At the an index that was given by hand level, orthorhombic Mn3NiP2 [Pmc21] (gap: HSE06) (remark: with an index that was given by hand) shows a mask-induced best-focus difference between two pitches of 8.8 nm, a layer thickness d (OD = 3, λ = 193 nm) of 44 nm, a dense L/S contrast of the mask of 92.5 %, a film RI at 193 nm of 1.55 and a film k at 193 nm of 2.43. According to Meep, on r2SCAN+rVV10 with the gap of HSE06, chalcopyrite-type ZGP (gap: HSE06) has a mask-induced best-focus difference between two pitches of 7.1 nm and a dense L/S contrast of the mask of 92.6 %. According to an index that was given by hand, rhombohedral ScHfN2 [R-3m] (gap: HSE06) (remark: with an index that was given by hand) has a mask-induced best-focus difference between two pitches of 10.5 nm, a layer thickness d (OD = 3, λ = 193 nm) of 81 nm, a dense L/S contrast of the mask of 100 %, a film RI at 193 nm of 4.10 and a film k at 193 nm of 1.19. At the Meep, on r2SCAN level, monoclinic Fe8Co2Ge [C2/m] (gap: HSE06) shows a mask-induced best-focus difference between two pitches of 8.1 nm and a dense L/S contrast of the mask of 95.4 %. At the Meep, on PBEsol level, tetragonal TbCuAs2 [P4/nmm] (gap: HSE06) shows a mask-induced best-focus difference between two pitches of 6.5 nm and a dense L/S contrast of the mask of 94.1 %. According to Meep, on r2SCAN+rVV10, A15 V3Co (gap: HSE06) has a mask-induced best-focus difference between two pitches of 14.4 nm and a dense L/S contrast of the mask of 91.8 %. According to Meep, on r2SCAN, orthorhombic Th4ZnGa3 [Amm2] (gap: HSE06) has a mask-induced best-focus difference between two pitches of 8.7 nm and a dense L/S contrast of the mask of 93.2 %. According to Meep, on r2SCAN, Ca2Rh3Bi5 [Cmc21] (gap: HSE06) has a mask-induced best-focus difference between two pitches of 11.1 nm and a dense L/S contrast of the mask of 93.0 %. According to an index that was given by hand, orthorhombic Sc6CoRu5 [Immm] (gap: HSE06) (remark: with an index that was given by hand) has a mask-induced best-focus difference between two pitches of 6.7 nm, a layer thickness d (OD = 3, λ = 193 nm) of 40 nm, a dense L/S contrast of the mask of 93.5 %, a film RI at 193 nm of 2.00 and a film k at 193 nm of 2.64. According to Meep, on r2SCAN+rVV10, orthorhombic Ca2LaZn [Cmcm] (gap: HSE06) has a mask-induced best-focus difference between two pitches of 11.7 nm and a dense L/S contrast of the mask of 95.2 %. According to Meep, on PBEsol, orthorhombic Co5Ga6 [Immm] (gap: HSE06) has a mask-induced best-focus difference between two pitches of 7.0 nm and a dense L/S contrast of the mask of 92.8 %. According to Meep, on PBEsol, monoclinic Co3Ni8 [C2/m] (gap: HSE06) has a mask-induced best-focus difference between two pitches of 10.6 nm and a dense L/S contrast of the mask of 92.5 %. At the an index that was given by hand level, MnPd7Ge2 [I4/mmm] (gap: HSE06) (remark: with an index that was given by hand) shows a mask-induced best-focus difference between two pitches of 10.7 nm, a layer thickness d (OD = 3, λ = 193 nm) of 68 nm, a dense L/S contrast of the mask of 94.7 %, a film RI at 193 nm of 1.22 and a film k at 193 nm of 1.64. According to Meep, on PBEsol, tetragonal ruthenium oxide (RuO2) [P42/mnm] (gap: HSE06) has a mask-induced best-focus difference between two pitches of 9.9 nm and a dense L/S contrast of the mask of 100 %. At the Meep, on r2SCAN with the gap of HSE06 level, pyroxene-type BiGaO3 (gap: HSE06) shows a mask-induced best-focus difference between two pitches of 11.8 nm and a dense L/S contrast of the mask of 99.9 %. At the Meep, on r2SCAN level, tetragonal HfCuSiAs [P4/nmm] (gap: HSE06) shows a mask-induced best-focus difference between two pitches of 6.7 nm and a dense L/S contrast of the mask of 93.5 %.